First-principles data

compound; space group; system; method; remark; result
TaHfMoRh; P4mm; on the lattice of TaNbMoRh; optB88-vdW; doubtful; average Fermi velocity 3.200 10⁵ m/s
Zn3GaAl; P63mc; -; HSE; doubtful: the k-mesh, or the interpolation on it, may be too coarse; D(E) averaged from about 0.2 eV below to about 0.2 eV above E_F 0.255 states/eV per atom